Computed values

Q: What does r2SCAN+U give for Tl2MnPdF6 [P4/mmm]?
A: The enthalpy of formation is -2.14 eV per atom.

Task: estimate the r2SCAN+rVV10 result for hexagonal LiMnO4·3H2O [P63mc].
Answer: enthalpy of formation -1.27 eV per atom

Q: What does r2SCAN+U+rVV10 give for Ni2Pd3Cl10 [C2/m]?
A: The enthalpy of formation is -0.75 eV per atom.

Q: What does r2SCAN+rVV10 give for orthorhombic Ba3Zr2O9 [Cmc21]?
A: The enthalpy of formation is -3.00 eV per atom.

Task: estimate the PBE result for ZrPd2 [P3112] (no spin).
Answer: enthalpy of formation -0.73 eV per atom

Task: estimate the r2SCAN result for TlMo6Se8 [R-3].
Answer: enthalpy of formation -0.61 eV per atom

Task: estimate the r2SCAN result for monoclinic Si2AsPH2 [P21].
Answer: enthalpy of formation -0.04 eV per atom

Task: estimate the r2SCAN+rVV10 result for K2(SO3F)(HSO4)·2H2O [Pc].
Answer: enthalpy of formation -1.57 eV per atom